According to r2SCAN+U+rVV10, CaCo2O4 (space group I41/a) has an energy gain of the most stable altermagnetic configuration over the lowest non-altermagnetic one of 7.8 meV per magnetic atom, an average altermagnetic (AM) splitting of opposite-spin bands of 0.068 eV and a largest altermagnetic band splitting of 0.26 eV.